First-principles data

monoclinic ZrO2 [P21/c], vanadium (V, which isn't a vacancy) on Zr's site, net spin 2 μB at charge -1 and 3 μB at charge -2 by HISS + one-dimensional multiphonon theory with HSE06 coupling (remark: such values missed their lab check badly, and real capture can be far faster) => direct multiphonon capture cross-section at 300 K (electron capture at charge -1) 5.7e-18 cm²
otherwise H-covered Si0.75Ge0.25(001)-2×1, reaction Ge2H6(g) → GeH3* + GeH3* (dissociative adsorption) at the two atoms of one dimer (bare Si and bare Si), 2.41 nm² cell by transition-state theory on HSE06-D3(BJ)//r2SCAN+rVV10 (remark: r2SCAN+rVV10 missed its lab check on barriers; a lower path may exist; a structure isn't fully relaxed; one random arrangement of the alloy) => log10 of the rate of crossing the barrier in s⁻¹ (from the gas at 1 Torr, per free site, 400 °C) 0.6, log10 of the rate of crossing the barrier in s⁻¹ (from the gas at 1 Torr, per free site, 600 °C) 1.1, log10 of the rate of crossing the barrier in s⁻¹ (from the gas at 1 Torr, per free site, 800 °C) 1.4, log10 of the rate of crossing the barrier in s⁻¹ (from the gas at 1 Torr, per free site, 1000 °C) 1.7, log10 of the rate constant of crossing the barrier in s⁻¹ (from the adsorbed state, 400 °C) 6.7, log10 of the rate constant of crossing the barrier in s⁻¹ (from the adsorbed state, 600 °C) 8.2